Ga3PAs2 [#156]; HSE06@PBE; calculated Eg: 1.68 eV
ScGe2SbTe5 [P3m1]; HSEsol; calculated Eg: 0.68 eV